compound & symmetry & case & theory & calculated band gap [eV] \\
\hline
cubic CoFePt$_{6}$ & Fm$\bar{3}$m & - & HISS & 0.00 \\
K2AuCoO4 & Amm2 & - & HSE & 3.69 \\
ScSbSeTe2 & C2/m & sheet, 1 layer & HSE06+D3 & 1.64 \\
rhombohedral Au$_{4}$InMgSc$_{2}$(11$\bar{2}$0) & R$\bar{3}$m & film thickness 9.4 Å & r2SCAN+SOC & 0.00 \\